First-principles data

r2SCAN run on Na2Sn3 [Fdd2] finished: computed band-gap energy = 0.00 eV